Computed values

Crystal & Functional & Remark & ΔE$_{seg}$ (reference: same defect in bulk Al$_{3}$Sc, negative = segregation favored) [eV] \\
\hline
diffusion of the pair of substitutional Ta and a vacancy on Al sites along the Σ3 (112)[1-10] symmetric tilt grain boundary in L12 Al3Sc & DFT (PBEsol) & not checked against measurements & -1.48 \\